ordered In₀.₂₅Al₀.₇₅As₀.₅Sb₀.₅ in R3m, rhombohedral by DFT-HSE06 → bulk elastic modulus 60 GPa
Bi₃Sb₃WO₁₂ in R3, rhombohedral by DFT-PBEsol → bulk elastic modulus 55 GPa
yttrium titanium carbide YTiC in P4/nmm, tetragonal by DFT-PBEsol → bulk elastic modulus 112 GPa
WSeCl₄ in P1̄, triclinic by rVV10 → bulk elastic modulus 14 GPa
Hf₂SiP₃ in P4̄m2, tetragonal by DFT-PBEsol → bulk elastic modulus 143 GPa
PdSe2 in Pa-3, at 16 GPa by DFT-PBEsol → bulk elastic modulus 178 GPa
magnesium silver selenide MgAg₂Se₄ in I4₁/a, tetragonal by DFT-HSE06 → bulk elastic modulus 50 GPa
PoTe₃Cl₄ in Cm, monoclinic by DFT (LDA) (remark: doubtful: it relaxed to a cell whose proportions differ from the given one's by over 8%) → bulk elastic modulus 26 GPa
tantalum molybdenum vanadium sulfide Ta₂MoVS₈ in Pmm2, orthorhombic by rVV10 → bulk elastic modulus 53 GPa
LaRh₂Si₂N in I4/mmm, tetragonal by PET-OMAD-S (machine-learned potential) → bulk elastic modulus 172 GPa
intermetallic Y₂ZrCu₃ in P3̄m1, trigonal by DFT-PBEsol → bulk elastic modulus 90 GPa
Sc₂PBi in P6₃/mmc, hexagonal by HISS → bulk elastic modulus 85 GPa
iron cobalt tin silicide FeCoSn₂Si₂ in C2, monoclinic by DFT-HSE06 → bulk elastic modulus 154 GPa
intermetallic Mg₂TiGa in P4/mmm, tetragonal by MACE-MPA-0 (machine-learned potential) → bulk elastic modulus 67 GPa
Sc4InGaN6 in P2/m by DFT-PBEsol → bulk elastic modulus 208 GPa
Na2PbSnCl6 in R3 by PBEsol+D3 → bulk elastic modulus 21 GPa